Computed values

- ZnCd2LaP3 in P6_3/mmc: r2SCAN+rVV10 formation energy -0.69 eV/atom
- Si11As6H6F4 in P3: DFT (r2SCAN) formation energy -0.63 eV/atom
- CoMnP8 in C2/c: DFT (PBEsol) formation energy -0.44 eV/atom
- YAsO3 in P2_1/c: r2SCAN+rVV10 formation energy -2.72 eV/atom
- Ga4V2O11 in P213: DFT (r2SCAN) formation energy -2.12 eV/atom
- CaCu4As2 in R-3m: DFT (r2SCAN) formation energy -0.41 eV/atom
- CaAl2SiS6 in Cmce: DFT (PBEsol) formation energy -1.18 eV/atom
- ZnSbAsO6 in P4_2nm: DFT (r2SCAN) formation energy -1.45 eV/atom
- chalcopyrite CdSiAs2 in I-42d: hybrid DFT (HSE06) formation energy -0.19 eV/atom; vs experiment: formation enthalpy = -0.193 eV/atom
- SnSb2 in P-3m1: DFT (PBEsol) formation energy 0.01 eV/atom
- AlCa3Sb3 in Pnma: r2SCAN+rVV10 formation energy -1.02 eV/atom
- AgHg2InS4 in I-42m: r2SCAN+rVV10 formation energy -0.38 eV/atom
- chalcopyrite BeGeP2: r2SCAN+rVV10 formation energy -0.34 eV/atom
- YZr4N4 in I4/m: r2SCAN+rVV10 formation energy -1.81 eV/atom
- BaNiC2 in P41: r2SCAN+rVV10 formation energy -0.10 eV/atom
- AlFeN2 in P-4m2: DFT (r2SCAN) formation energy -0.85 eV/atom
- Ca3SiO4I2 in P-1: r2SCAN+rVV10 formation energy -2.90 eV/atom
- Ti3Nb3SbTe13 in R3m: r2SCAN+rVV10 formation energy -0.59 eV/atom
- CuAl4 in Cmmm: DFT (r2SCAN) formation energy -0.02 eV/atom
- NiRbO2 in Pbca: r2SCAN+U formation energy -1.18 eV/atom
- Be3P2 in P2_13: r2SCAN+rVV10 formation energy -0.16 eV/atom
- NbTaHg2O6 in P1: hybrid DFT (HSE06) formation energy -2.08 eV/atom
- Hf4Te3Se5 in Pm: DFT (r2SCAN) formation energy -1.35 eV/atom
- BiMg2N in P6_3/mmc: DFT (r2SCAN) formation energy -0.62 eV/atom